With ωB97M(2) with measured sublimation enthalpies and rev-vdW-DF2's formation energy of the solid, we obtain for the reaction 5 MoH2Cp2(g) + Si3H8(g) → Mo5Si3(s) + 10 CpH(g) + 4 H2(g) (remark: the same calculation in ωB97M-V missed its lab check) an enthalpy of reaction at 298 K of -2.57 eV.

Calculations on the reaction 1/2 [Cu(iPr-amd)]2(g) + 1/4 O2(g) → Cu(s) + CH3CH(CH3)NC(CH3)NC(CH3)CH3(g) + 1/2 H2O(g) (iPr-amd: N,N'-diisopropylacetamidinate) with ωB97M-V with measured sublimation enthalpies (remark: this method missed its lab check) yield an enthalpy of reaction at 298 K of -0.75 eV.

Calculations on the reaction MoOCl4(g) + 2 HCOOH(g) → Mo(s) + 2 CO2(g) + 1/2 O2(g) + 4 HCl(g) with ωB97M(2) with measured sublimation enthalpies (remark: the same calculation in ωB97M-V missed its lab check) yield an enthalpy of reaction at 298 K of 1.76 eV.

Calculations on the reaction Ni(Me-amd)2(g) + 7 CH3CH(CH3)OH(g) → Ni(s) + 7 CH3C(CH3)O(g) + 2 N2(g) + 8 CH4(g) (Me-amd: N,N'-dimethylacetamidinate) with ωB97M-V with measured sublimation enthalpies (remark: this method missed its lab check) yield an enthalpy of reaction at 298 K of -3.59 eV.

Calculations on the reaction 1/3 Ru3(CO)12(g) + 3/2 AlH(CH3)2(g) → RuAl(s) + 1/2 Al(CH3)3(g) + 4 CO(g) + 3/2 CH4(g) with ωB97M-V with measured sublimation enthalpies and rev-vdW-DF2's formation energy of the solid (remark: this method missed its lab check) yield an enthalpy of reaction at 298 K of -1.30 eV.

With ωB97M-V with measured sublimation enthalpies, we obtain for the reaction Ru(C2H5)Cp(CO)2(g) + 14 H2O(g) → Ru(s) + 7 CO2(g) + 2 CO(g) + 19 H2(g) (remark: this method missed its lab check) an enthalpy of reaction at 298 K of 6.51 eV.